{"formula": "NbPt2SSe5", "sg": "No. 156", "xc": "LDA", "remark": "doubtful: it includes the strain energy of another functional's geometry", "E_f [eV per atom]": -0.53}
{"formula": "Co2GeS4", "sg": "No. 121", "xc": "PBEsol", "E_f [eV per atom]": -0.31}